First-principles data

DFT (PBEsol) gives Cd1 S1 (space group F-43m) (stretched along [100], otherwise unconstrained) (remark: past the first instability in r2SCAN) a true stress in tension at 25% strain of 12.5 GPa, a true stress in tension at 27.5% strain of 14.1 GPa, a true stress in tension at 30% strain of 15.6 GPa, a true stress in tension at 32.5% strain of 17.1 GPa, a true stress in tension at 35% strain of 18.5 GPa and a true stress in tension at 37.5% strain of 19.7 GPa.

r2SCAN+rVV10 predicts that Mo_2/GaAs(110) (clean surface) (lowest-energy structure found, surface reactions included) (remark: this method missed its lab check; may include a change of the surface itself; an atom lies within the surface; it reacts with the surface, and a lower structure may well be missing) has an average adatom–adatom binding energy per atom of the cluster, isolated-adatom reference (positive = attractive) of 0.67 eV.

DD-r2SCAN gives the F–F complex (Fᵢ–Fᵢ) in Ga1 In1 O4 Zn1 (space group P2/m) (cation-ordered structure, total magnetic moment 0 μB for q = 0 and 1 μB for q = -1, metastable configuration at q = 0) (remark: a lower electronic state was found; it has rearranged away from the named sites; one charge is never the lowest (negative U); such values missed their lab check) a ΔE_rel at q = 0, initial geometry q = -1 of 2.56 eV.

r2SCAN on HSE06 geometries predicts that the Ca–Zr complex (Ca_Al–Zr_Al) in Al1 N1 (charge -1, spin 1/2, about Cs symmetry, nucleus: Al with 4 N at 1.84 to 1.90 Å, 3.21 Å from the atom with the most spin, mean of 2 alike) has a net spin within the atom's Voronoi cell of 0.011 electrons.

r2SCAN meta-GGA predicts that an O atom (bonded to 4 In; 3.86 Å from the defect) at an O vacancy (charge 0; the missing O was bonded to 4 In; nearest metals In at 1.7 Å, In at 2.2 Å, In at 2.3 Å, In at 2.6 Å and In at 3.8 Å) in In₂O₃ with an amorphous structure (remark: such values missed their lab check; a learned potential made the glass; it may ionize in a larger cell; includes a lasting rearrangement of the glass; the sign means little, as η is near 1) has a ¹⁷O QCC (C_Q) of 2.77 MHz and an asymmetry parameter of the nuclear quadrupole interaction of 0.95.

r2SCAN meta-GGA gives an O atom (bonded to 3 In and 1 Zn; 3.39 Å from the defect) at interstitial H (charge -1; as H on metal; nearest metals Zn at 1.7 Å, In at 1.9 Å, In at 2.7 Å, In at 3.1 Å and In at 3.2 Å) in non-crystalline In-Zn oxide of metal composition In:Zn = 2:1 (remark: not checked against measurements; a learned potential made the glass; usually not the lowest form at this charge; without the cell's charged background, about 0.2 eV higher per unit of positive charge; with the core hole its sign may differ) an initial-state O 1s binding energy relative to the average for oxygen in the defect-free film of -0.53 eV and an initial-state O 1s core-level shift (CLS) from the same atom's binding energy in the pristine structure of -0.26 eV.

RPBE on r2SCAN geometries predicts that Mn impurity in Si1 Ti1 (space group Pnma) (Δμi ≤ 0 and vacancy E_f ≥ 0 as the only bounds on the rich limits, no limits from other compounds) (remark: not checked against measurements) has a Ti-rich equilibrium activation enthalpy of interstitial diffusion, with its most stable site as the zero of energy of 3.67 eV and a Si-rich equilibrium activation enthalpy of interstitial diffusion, with its most stable site as the zero of energy of 3.85 eV.

PBEsol ΔSCF on r2SCAN+rVV10 geometries gives a C atom (bonded to 2 H, O and C; one of 3 alike) of intact adsorbed Al(OEt)3 on α-cristobalite SiO2(101) with 4.9 single silanols per nm² (coverage 0.61 per nm²) (remark: not checked against measurements) a core-level C 1s binding-energy shift (relative to C bonded to 2 H, O and C in gaseous Al(OEt)3) of -0.36 eV.

RPBE//rev-vdW-DF2 predicts that the reaction Ni(iPr-amd)2* → Ni(CH3CH(CH3)NC(CH3)NC(CH3)CH3)(iPr-amd)* + H* on Al/Ni-terminated NiAl(110) precovered with 8.5 H per nm² (1.64 nm² cell, iPr-amd: N,N'-diisopropylacetamidinate) (remark: the barrier may be far too high, as the path may not begin at the reactant's lowest pose; the surface itself rearranges; the clean surface was searched harder than the layer) has a transition-state energy relative to that on the clean surface, both referenced to the gas phase of -0.01 eV.

HSE06 hybrid DFT gives an O vacancy with 2 N in place of 2 O beside it near the interface of monoclinic HfO2(001) on amorphous SiO2 (m-HfO₂ side of interface 1, defect-interface separation 0.2 Å) (remark: one site in one model; involves a charge at which two N have bonded as N2 or its anion; the defect moves or rebonds away from this site; this method missed its lab check) an isotropic 14N hyperfine parameter at the most spin-polarized atom in charge state +3 of 36.3 MHz.

r2SCAN+rVV10 + transition-state theory with a kT/h prefactor predicts that a Si dangling bond (backed by two Si and one Ge) near the interface of SiO2 on Si0.5Ge0.5(001) strained to Si (0.8 Å into the Si0.5Ge0.5 from interface 2, total charge 0, reaction: Si-H + HF → Si-F + H2) (remark: one path at one site in one model; not checked against measurements) has a log10 kr (s⁻¹, ZPE-corrected, T = 125 °C) of -8.6 and a log10 kr (s⁻¹, ZPE-corrected, T = 400 °C) of 0.4.

r2SCAN+rVV10 gives the band of the less bonded S-H stretch of hydrogen-bonded SH2 bonded to Zn (2 modes per cell) at the reacting site before the step S-H* + MoO2Cl2 → S-MoO2Cl* + HCl on zincblende ZnS(110) surface with one H₂S adsorbed per surface Zn atom and 1/3 of the molecules dissociated to SH + H (in-plane cell area of 1.2 nm²) an intensity-weighted mean harmonic frequency of 2447 cm^-1 and a harmonic frequency of the deuterated isotopologue (D replacing H) of 1756 cm^-1.

r2SCAN+rVV10 gives a gain peak (mostly the C-H stretch of CH2 bonded to three Mo) in the infrared difference spectrum (after less before, reacting groups only, field normal to the surface, 20 cm-1 line width) of the step Me* → CH2* + H* (earlier: Me is adsorbed alone) on clean Mo(110) surface (in-plane cell area of 1.1 nm²) (remark: not checked against measurements; the product may have lower forms) a gain in integrated IR intensity per cell, taken as that of one line of matching height of 1.8 km/mol.

r2SCAN meta-GGA predicts that a Zn atom (bonded to 5 O; 3.86 Å from the defect) at an O vacancy (charge +2; the missing O was bonded to 3 Ga; nearest metals Ga at 2.0 Å, Ga at 2.2 Å, Ga at 2.2 Å, Ga at 3.1 Å and Ga at 3.6 Å) in amorphous Ga-Zn oxide (Ga:Zn = 5:1) (remark: such values missed their lab check; a learned potential made the glass) has a ⁶⁷Zn quadrupolar coupling constant C_Q of -11.7 MHz and an asymmetry parameter of the nuclear quadrupole interaction of 0.72.

r2SCAN meta-GGA gives a freestanding (001) thin film (t = 0.59 nm) of As1 Ta1 (space group I4₁md) (thickness: 4 atomic layers, termination: asymmetric (Ta on top), adsorbate: O (ordered, top side only), coverage: 8.4 atoms/nm²) a separation of atomic planes 1 and 2 from the top after relaxation of 1.235 Å, a separation of atomic planes 2 and 3 from the top after relaxation of 1.898 Å and a separation of atomic planes 3 and 4 from the top after relaxation of 1.077 Å.

r2SCAN meta-GGA gives the Ga–Si complex (Ga_Al–Si_Al) in θ-Al₂O₃ (space group C2/m) (minimum-energy configuration at every charge state) (remark: not checked against measurements) a lowest principal elastic dipole moment at charge +1 and EF = Ev (positive sign: defect expands the lattice) of -1.3 eV, a middle principal elastic dipole moment at charge +1, Fermi level at VBM (sign convention: positive expands the crystal) of 0.8 eV and a highest principal component of the elastic dipole tensor, P_max (charge state +1, Fermi level at the valence band maximum, positive for expansion of the host) of 2.0 eV.

r2SCAN+rVV10//rev-vdW-DF2 predicts that H₂ on Al-terminated D0₂₃-ZrAl₃(110) (remark: the same calculation in rev-vdW-DF2 missed its lab check on binding energies) has a harmonic free energy of adsorption at 10 Pa and 200 °C of 0.63 eV, a harmonic free energy of adsorption at 10 Pa and 300 °C of 0.76 eV and a harmonic free energy of adsorption at 10 Pa and 400 °C of 0.89 eV.

RPBE//rev-vdW-DF2 predicts that dissociation of adsorbed MoF₆ into MoF₅* and F* on Si-terminated Mo₃Si(110) bearing 3.0 N(CH₃)₂ per nm² (in-plane cell area 1.35 nm²) (remark: the layer rearranges into a higher form than its reference, and a lower one may exist) has an activation energy (Ea) relative to the adsorbed reactant state of 0.83 eV and a transition-state energy relative to that on the clean surface, both referenced to the gas phase of 0.38 eV.

binary-encounter-Bethe (BEB) theory on Hartree-Fock orbitals with an ωB97M-V threshold predicts that gaseous PPhCl2 (name: dichloro(phenyl)phosphine) (remark: not checked against measurements) has a total electron impact ionisation cross-section at 10 eV of 0.181 Å² and a total electron impact ionisation cross-section at 12 eV of 1.18 Å².

DD-RSH-CAM gives Te substituting for As in Al3 As4 In1 (space group P-43m) (atomically ordered alloy) (remark: a charge may not be stable; this method missed its lab check) a (+/-) thermodynamic transition level above the valence band edge of 2.20 eV and a (+/-) thermodynamic transition level below the conduction band edge of 0.06 eV.

r2SCAN meta-GGA predicts that a Ga atom (bonded to 4 O; 3.97 Å from the defect) at interstitial H (charge -1; as a hydroxyl; nearest metals Ga at 2.5 Å, Zn at 2.6 Å, Zn at 2.7 Å, Ga at 2.7 Å and Ga at 3.6 Å) in amorphous Ga-Zn oxide (Ga:Zn = 1:1) (remark: not checked against measurements; a learned potential made the glass; metals trap two of the electrons; includes a lasting rearrangement of the glass; without the cell's charged background, about 0.2 eV higher per unit of positive charge; with the core hole its sign may differ) has an initial-state Ga 1s binding energy relative to the average for gallium in the defect-free film of 0.21 eV and an initial-state Ga 1s core-level shift (CLS) from the same atom's binding energy in the pristine structure of -0.01 eV.

HSE06 ΔSCF on r2SCAN+rVV10 geometries predicts that an O atom (bonded to H and C; donating an H bond to O) of intact adsorbed acetic acid on fluorinated monoclinic HfO2(001), with 7.6 bridging F per nm² (coverage 0.95 per nm²) (remark: its lab check passed, but had no case like this; one of several forms of this termination; the surface is metastable, as it has a lower form) has a BE(O 1s) relative to E_vac of the surface prior to adsorption (single-line experimental calibration) of 539.31 eV and a XPS chemical shift of O 1s from the substrate component of 2.83 eV.

r2SCAN-D4/SMD//B3LYP-D4 gives the aqueous oxidation of the Ge-Ge bond of GeH(OH)2-GeH3 (a cluster model of germanium) by H2O2 with F⁻ (3 further explicit waters, etchant at 1 mol/L, its parts already together, multistep oxidation) (remark: this method missed its lab check; the change with temperature is unreliable; ωB97M-V's barriers for Ge and SiGe are far above those from measured etch rates) a lg(k/s⁻¹) per bond from Eyring theory at 80 °C and c(preassociated etchant) = 1 mol/L of 0.2.

r2SCAN+rVV10 predicts that a C atom (bonded to H, 2 C and Co; one of 5 alike) of intact adsorbed CoCp(CO)2 on clean Co(0001) surface (adsorption density 1.19 nm⁻²) has a d_C-H of 1.08 Å, a lower end of the C–C bond-length range of 1.42 Å, a longest C–C bond length of 1.43 Å, a d_C-Co of 2.09 Å and a vertical offset Δz from the highest non-H atom of the pre-adsorption surface of 3.4 Å.

r2SCAN meta-GGA gives the Al–Mg complex (Al_Ti–Mg_Ti) in antiferrodistortive SrTiO₃ (charge -1, atom: Al with 6 O at 1.80 to 1.95 Å, part of the defect) a ground-state q_Bader(Al) of 2.50 e.

TASK gives Zn replacing Al near the interface of an amorphous Al₂O₃ layer on amorphous In₃GaZn₂O₈ (5-coordinated site (all O) in amorphous In₃GaZn₂O₈, 0.3 Å away from interface 1) (remark: one site in one model; shallow levels aren't counted) a stable charge state at the VBM of amorphous In₃GaZn₂O₈ of 0.00 e and an equilibrium charge state at EF = EC in a-In₃GaZn₂O₈ of -1 e.

LAK + Landauer transport gives W at the symmetric Σ9 (114)[1-10] tilt GB in Ir (fcc) (occupying Ir lattice sites, 0.8 solutes per nm²) (remark: the same calculation in r2SCAN missed its lab check on pure metals' clean boundaries; a lower structure may exist; may not be converged) a ΔγGB (specific resistance change from the clean GB) of 0.049 fΩ m², a specific resistance (resistance × area) of 0.619 fΩ m², an electron reflection coefficient R (mean) of 55.5 % and a ballistic Landauer conductance per unit area of 0.8960 ×10¹⁵ S/m².

HSE06 hybrid DFT gives an O vacancy with added S near the interface of amorphous SiO2 on amorphous InGaZnO4 (6.4 Å into the amorphous InGaZnO4 from interface 1) (remark: one site in one model; this method missed its lab check) an isotropic 33S hyperfine parameter at the most spin-polarized atom in charge state +5 of 12.8 MHz.

r2SCAN meta-GGA predicts that W on the Co site at the Σ3 (112)[1-10] symmetric tilt GB in CaF₂-type CoSi₂ (number of solute atoms per unit GB area = 0.96 nm⁻²) has a minimum W–Si separation of 2.46 Å, a net Bader charge of the W solute atom of -0.08 e and an additional expansion perpendicular to the boundary plane vs. the clean boundary of 0.06 Å.

DFT (PBEsol) gives Mg migration along the coincidence-lattice interface of Rh(111) with Si-terminated 3C-SiC(111) (commensurate 4:3 interface supercell, rotated 30°, SiC strained 0.7%/0.7%) (remark: the same calculation in r2SCAN missed its lab check; an idealized interface) a segregation energy from the Rh lattice interior, most stable bulk site as reference (negative = stable segregation) of -0.30 eV.

LAK on r2SCAN geometries gives arsenic-doped CdTe (F-43m) with a dopant concentration of 9.0×10²⁰ atoms/cm³ (6.25% of the tellurium replaced) (without spin-orbit coupling, r2SCAN+rVV10 cell size and shape kept as before doping, periodically spaced neutral dopants) (remark: not checked against measurements) a valence band maximum relative to the Fermi level of 0.171 eV and a depth of the Fermi level below the CBM of 1.485 eV.

HSE06 (partly with r2SCAN force constants) + T-matrix predicts that Si substituting for Be in wurtzite BeO (space group P6₃mc) (charge-neutral) (remark: not checked against measurements) has a lowest resonance frequency of phonon scattering from scattering phase shifts, sharp and broad resonances alike of 3.4 THz.